compound & symmetry & system & theory & remark & result \\
\hline
F$_{2}$ adsorbed on the clean α-Al$_{2}$O$_{3}$(0001) surface & - & coverage 0.73 per nm², reacted: split into 2 × F (on Al), 1 F-F bond opened & RPBE-D3//r2SCAN+rVV10 & not checked against measurements; the gap nearly closes, so it's sensitive to the cell and method & reactive adsorption energy from the gas (negative if exothermic) -5.10 eV \\
TaF5 adsorbed on N-terminated ε-TaN(10-11) & - & - & rev-vdW-DF2 & this method missed its lab check on binding energies; some starts fell apart, so it may be short-lived & harmonic free energy of adsorption at 10 Pa (200 °C) -1.91 eV; harmonic free energy of adsorption at 10 Pa (300 °C) -1.62 eV; harmonic free energy of adsorption at 10 Pa (400 °C) -1.34 eV \\
Sn_Ir substitutional defect in the outermost plane of the stepped Ir(211) facet & - & - & r2SCAN+rVV10 on rescaled rev-vdW-DF2 geometries & the same calculation in rev-vdW-DF2 missed its lab check on pure metals & substitution energy (Sn taken from solid α-Sn, Ir returned to solid Ir) -2.46 eV; segregation energy (from the like site 4.6 Å deep, negative if this site is favored) -3.14 eV \\
a-InZnO (In:Zn = 1:1) & - & O atom (bonded to 2 In and 2 Zn at 1.90 to 2.21 Å), sample 1, generated by quenching, no defect introduced & HSE06 on r2SCAN geometries & such values missed their lab check; a learned potential made the glass & quadrupole coupling C_Q of ¹⁷O 2.97 MHz \\
gaseous Ti(NCO)4 & - & name: tetrakis(isocyanato)titanium & binary-encounter-Bethe (BEB) theory on Hartree-Fock orbitals with an ωB97M-V threshold & not checked against measurements; Hartree-Fock's electronic state may differ from DFT's & total electron-impact ionization cross section at 12 eV 0.227 Å²; total electron-impact ionization cross section at 15 eV 1.33 Å²; total electron-impact ionization cross section at 20 eV 3.91 Å²; total electron-impact ionization cross section at 30 eV 9.71 Å²; total electron-impact ionization cross section at 50 eV 15.5 Å²; total electron-impact ionization cross section at 70 eV 17.6 Å² \\
beta-Ga$_{2}$O$_{3}$ & - & vacancy-hydrogen pair (v$_{\mathrm{Ga}}$–H$_{\mathrm{i}}$), charge -1, at a 4-fold site of Ga, Cs symmetry, local vibrational mode: the highest of 2, mainly a stretch of O-H & DFT-r2SCAN & - & share of the mode's kinetic energy (on the defect's H) 0.94; share of the mode's kinetic energy (on an O 0.97 Å from the defect's H) 0.06 \\
gas-phase EI fragmentation (CF$_{3}$CO)$_{2}$O + e⁻ → [CF$_{3}$C(O)OC(O)CF$_{2}$]⁺ (rearrangement ion) + F + 2e⁻ & - & parent molecule: trifluoroacetic anhydride & ωB97M-V//ωB97X-D3(BJ) & - & thermochemical threshold energy at 0 K 12.92 eV \\
(101) face of alpha-cristobalite SiO$_{2}$ carrying 4.9 hydroxyls per square nanometre as single silanols & - & C atom (in a molecule with no bond to the surface; bonded to 3 H and C; one of 3 alike) of intact adsorbed tBuCOOH, 0.61 nm⁻² coverage & PBEsol ΔSCF on r2SCAN+rVV10 geometries & its lab check passed, but had no case like this & core-level C 1s binding energy (from the vacuum level of the adsorbate-free surface, calibrated to one measured line) 290.55 eV \\
gaseous bis(1-dimethylamino-2-methyl-2-propoxo)germanium (Ge(dmamp)2) & - & C atom (bonded to 2 H, N and C; C-N 1.47 Å, C-C 1.56 Å), free molecule & r2SCAN on r2SCAN+rVV10 geometries & - & Bader charge of C (ground state) 0.29 e; Bader charge of C (with the core hole, counting its charge) -0.73 e \\
Mo(110), with half a layer of O in threefold hollows (2×1) & - & surface Mo atom (bonded to 10 Mo, and to O of the adsorbate; 1.2 Å below the adsorbate-free surface's top heavy atom) beside reacted HCOOH (split into CHO2 (on Mo) and H (on O)), coverage 0.89 per nm² & RPBE ΔSCF on r2SCAN+rVV10 geometries & other products may be lower & core-level Mo 3d5/2 binding energy (from the Fermi level, calibrated to one measured line) 227.70 eV; core-level Mo 3d5/2 binding-energy shift (relative to the substrate's own line) -0.20 eV \\
clean (0001) surface of ruthenium & - & reaction TiCl4 → TiCl3* + Cl* at a full inhibitor layer of butanethiol (bound by BuSH → C4H9S* + ½ H2; 5.7 per nm²), less one molecule per cell,, A = 1.57 nm² per cell & r2SCAN+rVV10 & the inhibitors move aside, over an unknown barrier & reacting Ti-Cl distance at the transition state 3.18 Å; reacting Ti-Ru distance at the transition state 2.93 Å; reacting Cl-Ru distance at the transition state 2.39 Å \\
the aqueous cleavage of the Si-Si bond of SiH(OH)2-SiH3 (a cluster model of silicon) by water & - & 3 further explicit waters, in pure water, direct path with no adduct & PBE0-D3(BJ)/SMD//B3LYP-D4 & this method missed its lab check; in ωB97M-V/SMD it lies below a neighboring minimum, so is no barrier from that side & Gibbs energy of the second transition state relative to the separated reactants (2 H transfers, 25 °C) 57.5 kJ/mol \\
a-InGaZnO (In:Ga:Zn = 2:1:2) & - & In atom (neighbours O at 2.08, 2.12, 2.14, 2.21 and 2.28 Å; nearest metal Zn at 3.05 Å; 3.85 Å from the defect) at interstitial H (charge +1; as a hydroxyl; nearest metals Ga at 2.3 Å, Zn at 2.4 Å, Ga at 2.5 Å, Ga at 2.9 Å and In at 3.3 Å) & HSE06 on r2SCAN geometries & such values missed their lab check, which had only other elements; a learned potential made the glass; includes a lasting rearrangement of the glass & quadrupole coupling C_Q of ¹¹⁵In -171 MHz; field-gradient asymmetry η 0.77 \\
interstitial O in a Mo(110)/m-HfO$_{2}$(010)/Mo(110) stack & - & N = 9.4×10¹³ cm⁻², 1.5 Å from the electrode's outermost plane at interface 1 & DFT-PBEsol & one site in one model; not checked against measurements & formation energy at the electrode's Fermi level (against O2 molecules) -4.49 eV \\
amorphous In-Ga-Zn oxide (In:Ga:Zn = 1:3:2) & - & O atom (bonded to 1 Ga and 3 Zn; 3.00 Å from the defect) at an O vacancy holding one H (charge +1; as H on metal; the missing O was bonded to 1 In, 1 Ga and 2 Zn; nearest metals Ga at 1.7 Å, Zn at 2.1 Å, Zn at 2.3 Å, In at 2.8 Å and Ga at 3.5 Å) & DFT-r2SCAN & such values missed their lab check; a learned potential made the glass & quadrupole coupling C_Q of ¹⁷O 2.83 MHz; field-gradient asymmetry η 0.52 \\
O in place of one Sc atom 0.2 Å below the Al/Sc-terminated Al3Sc(111) surface & - & O relaxes off the site & rev-vdW-DF2 & this method missed its lab check on pure metals; metastable, as a structure with a displaced host atom lies lower & substitution energy (O taken from gaseous H2O minus H2, Sc returned to solid Sc) 0.44 eV; segregation energy (from the like site 4.9 Å deep, negative if this site is favored) -1.24 eV \\
the aqueous cleavage of the Sn-O bond of Sn(OH)3-OSn(OH)2CH3 (a cluster model of a tin-oxo resist) by HF2⁻ & - & 3 further explicit waters, etchant at 1 mol/L, a second alternative to the lowest path found, a path on which the metal first binds the new group & PBE0-D3(BJ)/SMD//B3LYP-D4 & this method missed its lab check; the metal has fewer neighbors than in many solids, so may react far more easily than its film; the metal may hold too few waters; ωB97M-V's barriers on metals are below measured ones; forms with a further bridge, which can be much lower, were left out & Gibbs energy barrier at 25 °C (largest rise from the reactants or any minimum reached first) 52.8 kJ/mol \\
a-InGaZnO (In:Ga:Zn = 1:1:2) & - & In atom (bonded to 4 O at 2.03 to 2.15 Å), sample 4, generated by quenching, no defect introduced & LAK on r2SCAN geometries & such values missed their lab check, which had only other elements; a learned potential made the glass & quadrupole coupling C_Q of ¹¹⁵In -244 MHz \\
wurtzite GaN & P63mc & interstitial N next to interstitial N, in its lowest form at each charge & DD-r2SCAN & not checked against measurements & transition level above valence band (+1/0) 2.51 eV; pressure coefficient of the transition level's height above the valence band (+1/0) -1 meV/GPa; pressure coefficient of the transition level's depth below the conduction band (+1/0) 39 meV/GPa \\
hydroxylated rutile SnO2(110), with 4.7 terminal OH and 4.7 bridging OH per nm² & - & surface O atom (bonded to Sn, and to Mo of the adsorbate; 0.1 Å above the adsorbate-free surface's top heavy atom) beside the adsorbed product of the step O-H* + MoO2Cl2 → O-MoO2Cl* + HCl, coverage 0.78 per nm² & r2SCAN ΔSCF on r2SCAN+rVV10 geometries & its lab check passed, but had no case like this; the product may have lower forms & core-level O 1s binding energy (from the vacuum level of the adsorbate-free surface, calibrated to one measured line) 536.07 eV; core-level O 1s binding-energy shift (relative to the substrate's own line) 0.06 eV; initial-state part of the O 1s shift (relative to the substrate's own line) -0.06 eV; final-state (screening) part of the O 1s shift (relative to the substrate's own line) 0.12 eV \\
Br adsorbed on clean NiAl(110), coverage 4.3 nm⁻² & - & removal of one surface atom as NiBr2(g), surface area of 0.92 nm² per cell & RPBE//r2SCAN+rVV10 & not checked against measurements; an upper bound & removal energy (at the easiest site found, with any ligands taken from the surface) 3.21 eV \\
Y2CuGe6 & Amm2 & r2SCAN structure, axes b < a < c & DFT-HSE06 & - & mean Fermi velocity 8.90 ×10⁵ m/s \\
a-InGaZnO (In:Ga:Zn = 3:2:1) & - & In atom (neighbours O at 2.13, 2.19, 2.20 and 2.30 Å; H at 1.77 Å; nearest metal Ga at 2.92 Å; 1.77 Å from the defect) at an O vacancy holding one H (charge -1; as H on metal; the missing O was bonded to 2 In and 1 Zn; nearest metals In at 2.0 Å, Zn at 2.3 Å, In at 2.5 Å, Ga at 2.8 Å and Ga at 3.4 Å) & DFT-r2SCAN & not checked against measurements; a learned potential made the glass; it may ionize in a larger cell; metals trap two of the electrons, and in HSE06 such forms are almost never as stable as charge +1; without the cell's charged background, about 0.2 eV higher per unit of positive charge; with the core hole its sign may differ & initial-state In 1s binding-energy shift (relative to its element's mean in the defect-free film) 0.81 eV; initial-state In 1s binding-energy shift (relative to the same atom without the defect) 0.31 eV \\
borosilicate glass with four B to 15 Si (modelled as Si30B8O72) & - & reaction B-O + H2O → B-OH + H-O of one molecule with one B-O bond, at one 1.36 Å bond picked for a low transition state, with the attacked B bonded to 3 O, and the leaving O to 1 B and 1 Si at an angle of 141° to the bond & transition-state theory on r2SCAN+rVV10 & not checked against measurements; the glass is a bond-switching model; no tunnelling or back reaction & log10 of the prefactor in s⁻¹ (including the zero-point term, 900 °C) 13.3 \\
near-interface V_O in a Hf$_{0.5}$Zr$_{0.5}$O$_{2}$/SiO$_{2}$/Si(001) heterostructure & - & 2.3 Å into the amorphous SiO2 from interface 3, the second interface of SiO2 with Hf0.5Zr0.5O2, at a site bonded to 2 Si & TASK & one site in one model; one charge is only metastable; not converged with the cell's size; the same calculation in HSE06 missed its lab check & transition level above valence band of Si (+1/0) -1.49 eV \\
PdYZn & P$\bar{6}$2m, #189 & at the r2SCAN equilibrium geometry & LAK + Boltzmann transport with a constant mean free path & the same calculation in r2SCAN missed its lab check; a component's sign depends on the scattering that is assumed; so anisotropic that a polycrystal's value can lie far from the mean & ordinary weak-field Hall coefficient at 295 K (negative if electron-like) (field along a) -2.02 ×10⁻¹⁰ m³/C; ordinary weak-field Hall coefficient at 295 K (negative if electron-like) (field along c) -0.128 ×10⁻¹⁰ m³/C; ordinary weak-field Hall coefficient at 295 K (negative if electron-like) (averaged over directions) -1.39 ×10⁻¹⁰ m³/C \\
reaction Ni(acac)2(g) + 2 SiH4(g) → NiSi2(s) + 2 CH3C(O)CHCCH2(g) + 3 H2(g) + 2 H2O(g) & - & acac: acetylacetonate & r2SCAN+rVV10//rev-vdW-DF2 & this method missed its lab check, putting depositions too far uphill & electronic reaction energy 2.38 eV; reaction free energy with each gas at 1 bar (200 °C) -0.74 eV; reaction free energy with each gas at 1 bar (300 °C) -1.35 eV; reaction free energy with each gas at 1 bar (400 °C) -1.97 eV \\
interstitial H near the interface of SiO$_{2}$ on the polar faces of Al$_{0.25}$Ga$_{0.75}$N & - & 4.8 Å into the Al0.25Ga0.75N from interface 2, the N face, (000-1), of Al0.25Ga0.75N against SiO2, bonded to 1 N at charge +1, bonded to 2 Al + 1 Ga at charge -1 & DFT-HSE06 & one site in one model; a metastable level; this method missed its lab check & vertical level above valence band of Al0.25Ga0.75N (charge 0 to -1) 3.21 eV; relaxation energy after the vertical transition (charge 0 to -1) 1.32 eV; vertical level above valence band of Al0.25Ga0.75N (charge -1 to 0) 0.83 eV; relaxation energy after the vertical transition (charge -1 to 0) 1.06 eV; mass-weighted displacement ΔQ between the charge states (0/-1) 2.2 amu^½ Å \\
diamond-cubic Ge & Fd$\bar{3}$m, #227 & copper interstitial (Cu$_{\mathrm{i}}$), charge state +1, free-carrier scattering neglected, defect concentration 1 × 10²⁰ cm⁻³ & r2SCAN + T-matrix and Boltzmann transport & this method missed its lab check on dopants that give free carriers; rough, as an atom is too loosely held to be harmonic & lattice thermal conductivity at 300 K (free paths limited by boundaries to 20 nm) 7.14 W/(m K); lattice thermal conductivity at 300 K (free paths limited by boundaries to 100 nm) 14.4 W/(m K); lattice thermal conductivity at 300 K (free paths limited by boundaries to 1000 nm) 25.4 W/(m K) \\
4H-CSi & - & gadolinium at the silicon position (Gd$_{\mathrm{Si}}$), 4H polytype, quasicubic silicon site, -1 charge state, defect density 1 × 10²⁰ cm⁻³, without phonon-electron scattering & HSE06 (partly with r2SCAN force constants) + T-matrix and Boltzmann transport & the same calculation in r2SCAN missed its lab check on dopants that give free carriers; from a small supercell, whose images affect the defect strongly & mean phonon-defect scattering rate from the mass change alone (2 THz) 2.2 ns⁻¹; mean phonon-defect scattering rate from the mass change alone (3 THz) 21 ns⁻¹; mean phonon-defect scattering rate from the mass change alone (4 THz) 250 ns⁻¹; mean phonon-defect scattering rate from the mass change alone (6 THz) 180 ns⁻¹; mean phonon-defect scattering rate from the mass change alone (8 THz) 66 ns⁻¹; mean phonon-defect scattering rate from the mass change alone (12 THz) 67 ns⁻¹ \\
isolated neutral Cu–Ba atom pair & - & lowest state identified, negative values mean the barium end is negative & scalar-relativistic r2SCAN & - & dipole moment (2.2 Å apart) 2.20 D; dipole moment (2.4 Å apart) 2.32 D \\
isolated neutral Ar–Tl atom pair & - & lowest state found, E$_{int}$/V$_{nn}$, with V$_{nn}$ the nuclear repulsion energy & scalar-relativistic r2SCAN & not checked against measurements; lacks spin-orbit coupling, which matters here & screening function (1 Å apart) 0.00823; screening function (1.1 Å apart) 0.00607; screening function (1.2 Å apart) 0.00452; screening function (1.3 Å apart) 0.00337; screening function (1.4 Å apart) 0.00252; screening function (1.5 Å apart) 0.00189 \\